First-principles data

crystal, space group, case, method, remark, formation energy [eV atom⁻¹]
trigonal Ga₂SeS, "P3̄m1, No. 164", "ordered, space group P3̄m1, 17% unlike pairs", LDA, doubtful: it includes the strain energy of another functional's geometry, -0.61